Computed values

Formula & System & Functional & Remark & Result \\
\hline
reaction N2H4* → 2 NH2* on Ru(0001) precovered with 3.1 Me-amd per nm² & 1.59 nm² cell, Me-amd: N,N'-dimethylacetamidinate & rev-vdW-DF2 & this method missed its lab check on clean surfaces' barriers & barrier height from the adsorbed reactant to the transition state 0.50 eV; reverse reaction barrier with respect to separately adsorbed products 2.53 eV \\
reaction MoHCp(CO)3* → MoH(CO)3* + (Cp)* on Mo(110) precovered with 11.4 O per nm² & 1.75 nm² cell & optB88-vdW//rev-vdW-DF2 & the same calculation in rev-vdW-DF2 missed its lab check on clean surfaces' barriers; a bond is so stretched that an adsorbate may be little more than its pieces; it may split as it lands; the layer has a lower arrangement that the search missed; the barrier may be far too high, as the path may not begin at the reactant's lowest pose; the layer rearranges into a higher form than its reference, and a lower one may exist; DFT didn't follow the whole path & barrier height from the adsorbed reactant to the transition state 4.08 eV \\
CH3CCH3* dissociating to CH3CCH2* + H* on Al/Cu-terminated θ-CuAl2(101) & - & RPBE//rev-vdW-DF2 & - & barrier height from the adsorbed reactant to the transition state 1.04 eV \\
the reaction RhH(PF3)4* → Rh(PF3)4* + H* on Rh(111) precovered with 7.6 H per nm² & 1.57 nm² cell & RPBE//rev-vdW-DF2 & the reactant is unbound in this method, so this means little & barrier height from the adsorbed reactant to the transition state 0.22 eV \\
CH3NC* dissociation to CH2NC* and H* on C54-phase TiSi2(131) with mixed Si/Ti termination (indexed with a < b < c) & - & r²SCAN+rVV10//rev-vdW-DF2 & the same calculation in rev-vdW-DF2 missed its lab check & barrier height from the adsorbed reactant to the transition state 0.87 eV \\
H atom transfer from adsorbed CH2NH to the Al-terminated NiAl(100) surface, leaving CHNH* & - & optB88-vdW//rev-vdW-DF2 & the same calculation in rev-vdW-DF2 missed its lab check & barrier height from the adsorbed reactant to the transition state 0.79 eV; apparent activation barrier, referenced to the gas-phase reactant -2.10 eV \\
the reaction Al(C2H5)3* → Al(C2H5)2* + C2H5* on Al-terminated γ-TiAl(110) precovered with 8.8 Cl per nm² & 1.37 nm² cell & rev-vdW-DF2 & this method missed its lab check on clean surfaces' barriers; the surface itself rearranges; the layer rearranges into a lower form than its reference; an adsorbed state may be short-lived; counts from the reactant's rearranged layer; the top may be too high, as its layer is in a higher form than the reactant's; the search may have missed a lower arrangement of the layer; may include a further rebuilding of the surface; the layer is metastable & barrier height from the adsorbed reactant to the transition state 0.41 eV \\
CNH2* dissociation into NH2* and C* on the Co/Si-terminated CoSi2(110) surface & - & rev-vdW-DF2 & this method missed its lab check & barrier height from the adsorbed reactant to the transition state 1.49 eV \\
reaction H2* → 2 H* on Si-terminated NiSi2(111) precovered with 7.8 H per nm² & 1.15 nm² cell & r²SCAN+rVV10//rev-vdW-DF2 & the same calculation in rev-vdW-DF2 missed its lab check on clean surfaces' barriers; DFT didn't follow the whole path & barrier height from the adsorbed reactant to the transition state 0.97 eV; reverse reaction barrier with respect to separately adsorbed products 0.90 eV; apparent activation barrier, referenced to the gas-phase reactant 0.94 eV; coverage-induced shift of the transition-state energy from its clean-surface value, both relative to the gas phase 0.19 eV \\
HCOOH* → COOH* + H* on Ir(111) precovered with 7.8 CO/nm² & 1.03 nm² cell & optB88-vdW//rev-vdW-DF2 & the same calculation in rev-vdW-DF2 missed its lab check on clean surfaces' barriers; the layer rearranges into a higher form than its reference, and a lower one may exist; the saddle is mainly another motion than the bond's breaking & barrier height from the adsorbed reactant to the transition state 0.81 eV; reverse reaction barrier with respect to separately adsorbed products 1.04 eV; coverage-induced shift of the transition-state energy from its clean-surface value, both relative to the gas phase 0.30 eV \\
the reaction EtCpH* → (EtCp)* + H* on Al/Ru-terminated RuAl(110) & EtCpH: 1-ethylcyclopentadiene & RPBE//rev-vdW-DF2 & - & barrier height from the adsorbed reactant to the transition state 0.58 eV; apparent activation barrier, referenced to the gas-phase reactant 0.07 eV \\
cyclo[C(CH3)N(CH3)SiHN(CH3)]* → cyclo[C(CH3)N(CH3)SiN(CH3)]* + H* on the Ni/Si-terminated NiSi(010) surface (axes b < a < c) & - & optB88-vdW//rev-vdW-DF2 & the same calculation in rev-vdW-DF2 missed its lab check & barrier height from the adsorbed reactant to the transition state 0.87 eV \\
the reaction Me-amd* → CH3CNCH3* + CH3N* on Sc/Si-terminated ScSi(010) (axes c < a < b) & Me-amd: N,N'-dimethylacetamidinate & RPBE//rev-vdW-DF2 & the surface itself rearranges; the barrier may be too low, as DFT didn't follow the whole path & barrier height from the adsorbed reactant to the transition state 2.02 eV \\
reaction ZrCpCl3* → ZrCl3* + (Cp)* on Si-terminated ZrSi2(021) (axes c < a < b) & - & rev-vdW-DF2 & this method missed its lab check & barrier height from the adsorbed reactant to the transition state 1.53 eV; apparent activation barrier, referenced to the gas-phase reactant -0.02 eV \\
CH2CC(ads) → CH2(ads) + C2(ads) on Ni2Al3(10-11) with Al termination & - & optB88-vdW//rev-vdW-DF2 & the same calculation in rev-vdW-DF2 missed its lab check & barrier height from the adsorbed reactant to the transition state 1.22 eV \\
chlorine transfer to the surface (SiH2Cl2* → SiH2Cl* + Cl*) on Si-terminated NbSi2(10-12) with an initial Si adatom density of 13.7 nm⁻² & 1.53 nm² cell & r²SCAN+rVV10//rev-vdW-DF2 & the same calculation in rev-vdW-DF2 missed its lab check on clean surfaces' barriers; the layer has a lower arrangement that the search missed & barrier height from the adsorbed reactant to the transition state 0.60 eV; apparent activation barrier, referenced to the gas-phase reactant 0.17 eV \\
decomposition step of surface-bound cyclic CH2CH2CH2CH2CH2CH2CH2CH2 to cyclic CH2CH2CH2CH2CH2CH2CH2CH plus adsorbed H on Pt(111) & - & rev-vdW-DF2 & this method missed its lab check & barrier height from the adsorbed reactant to the transition state 0.69 eV; apparent activation barrier, referenced to the gas-phase reactant -0.15 eV \\
bond scission step SiCl4* → SiCl3* + Cl* on the Co/Si-terminated (100) facet of CoSi decorated with Co adatoms at 20.5 nm⁻² & 1.17 nm² cell & rev-vdW-DF2 & this method missed its lab check on clean surfaces' barriers; further bonds break past the saddle & barrier height from the adsorbed reactant to the transition state 0.28 eV; apparent activation barrier, referenced to the gas-phase reactant -0.33 eV; coverage-induced shift of the transition-state energy from its clean-surface value, both relative to the gas phase -0.23 eV \\
the reaction SiH2Cl2* → SiHCl2* + H* on Ru/Si-terminated CsCl-type RuSi(110) precovered with 7.2 Cl per nm² & 0.97 nm² cell & r²SCAN+rVV10//rev-vdW-DF2 & the same calculation in rev-vdW-DF2 missed its lab check on clean surfaces' barriers; the layer rearranges into a higher form than its reference, and a lower one may exist; the surface itself rearranges & barrier height from the adsorbed reactant to the transition state 0.46 eV \\
reaction Pt(CO)* → Pt* + CO* on Si-terminated PtSi(011) (axes b < a < c) precovered with 12.7 Pt per nm² & 1.58 nm² cell & RPBE//rev-vdW-DF2 & the surface itself rearranges; the layer rearranges into a lower form than its reference; the layer has a lower arrangement that the search missed; the barrier may be too high, as the path starts above the reactants' lowest state; counts from the reactant's rearranged layer; the top may be too high, as its layer is in a higher form than the reactant's; the layer is metastable & barrier height from the adsorbed reactant to the transition state 0.80 eV \\
reaction H2* → 2 H* on Ni-terminated δ-Ni2Si(100) (axes b < a < c) precovered with 11.5 H per nm² & 1.05 nm² cell & RPBE//rev-vdW-DF2 & - & barrier height from the adsorbed reactant to the transition state 0.64 eV; reverse reaction barrier with respect to separately adsorbed products 0.13 eV; apparent activation barrier, referenced to the gas-phase reactant 0.60 eV; coverage-induced shift of the transition-state energy from its clean-surface value, both relative to the gas phase 0.50 eV \\
reaction Ir(cyclo[CCHCHCHCH])* → Ir* + cyclo[CCHCHCHCH]* on Si-terminated IrSi(011) (axes b < a < c) precovered with 15.3 Si per nm² & 1.57 nm² cell & r²SCAN+rVV10//rev-vdW-DF2 & the same calculation in rev-vdW-DF2 missed its lab check on clean surfaces' barriers; an adsorbed state may be short-lived; the saddle has no imaginary mode on a rigid slab; the layer is metastable & barrier height from the adsorbed reactant to the transition state 1.43 eV \\
reaction Al(CH3)(Cp)* → Al(CH3)* + (Cp)* on Al/Cu-terminated η2-CuAl(001) (axes b < c < a) & - & RPBE//rev-vdW-DF2 & the saddle has no imaginary mode on a rigid slab & barrier height from the adsorbed reactant to the transition state 0.08 eV \\
reaction Sc(MeCp)3* → Sc(cyclo[C(CH2)CHCHCHCH])(MeCp)2* + H* on Al/Sc-terminated Al3Sc(111) precovered with 3.4 C2H5 per nm² & 2.03 nm² cell & r²SCAN+rVV10//rev-vdW-DF2 & the same calculation in rev-vdW-DF2 missed its lab check on clean surfaces' barriers; the surface itself rearranges; the layer rearranges into a higher form than its reference, and a lower one may exist & barrier height from the adsorbed reactant to the transition state 1.09 eV; coverage-induced shift of the transition-state energy from its clean-surface value, both relative to the gas phase 0.80 eV \\